Compound; Functional; Result
Ca–P complex in 8-nm-thick Ga₁₉In₁₇N₃₆; HSE06 multiphonon and radiative capture coefficients in Shockley-Read-Hall statistics; decimal logarithm of the non-radiative Shockley–Read–Hall lifetime -8.58 s
Li–O pair in the 400 nm Ga₂₀In₁₆N₃₆ layer doped at 1.6×10¹⁷ cm⁻³; VASP (HSE06 on PBE+U geometries); "decimal logarithm of the non-radiative Shockley–Read–Hall lifetime -9.29 s; open circuit voltage (Voc) 1.26 V"
Sr in 10 nm of Ga18In18N36; HSE06 multiphonon and radiative capture in SRH statistics; decimal logarithm of the non-radiative Shockley–Read–Hall lifetime -8.83 s
Ca in 10 nm of Ga28In8N36; HSE06 multiphonon and radiative capture coefficients in Shockley-Read-Hall statistics; decimal logarithm of the non-radiative Shockley–Read–Hall lifetime -4.17 s